ZrSnPtSe$_6$ (R3) by rev-vdW-DF2 => directionally averaged hole effective mass (harmonic mean) 0.400 mₑ
InGa4YN6 (P3m1), -1.5% biaxial strain in the (0001) plane by WC => directionally averaged hole effective mass (harmonic mean) 0.582 mₑ
LiCdP (F-43m), constrained to the LiZnP lattice by PBE => directionally averaged hole effective mass (harmonic mean) 0.215 mₑ
KBiHf2O6 (I-42m) by PBEsol => directionally averaged hole effective mass (harmonic mean) 1.494 mₑ
In3AlO6 (R3), +2.4% biaxial strain in the (10-10) plane by PBE (remark: doubtful) => directionally averaged hole effective mass (harmonic mean) 1.535 mₑ
MgSnS2 (P4/nmm) by LDA => directionally averaged hole effective mass (harmonic mean) 1.089 mₑ
cubic KCdF$_3$, at 6 GPa by PBEsol (remark: doubtful) => directionally averaged hole effective mass (harmonic mean) 0.900 mₑ
LaAlSi2O7 (C2) by vdW-DF-cx (remark: doubtful) => directionally averaged hole effective mass (harmonic mean) 1.637 mₑ